Crystal  System  Method  Remark  Core-level Ir 4f7/2 binding-energy shift (relative to Ir bonded to 9 C in gaseous Ir(EtCp)(cod), after adding the adsorbate-free surface's work function) [eV]
uncovered (111) face of iridium  Ir atom (bonded to 5 C, and to 3 Ir of the surface) of intact adsorbed (1,5-cyclooctadiene)(ethylcyclopentadienyl)iridium, adsorbate coverage of 0.63 per nm²  RPBE ΔSCF on r2SCAN+rVV10 geometries  not checked against measurements; partly dissociated, with a bond stretched by over 18%; less sure for a transition metal in a compound  -0.28